Computed values

Within r2SCAN, Cd4Al6PoO12 (I-43m) is found to have a formation energy from the elements of -2.53 eV/atom.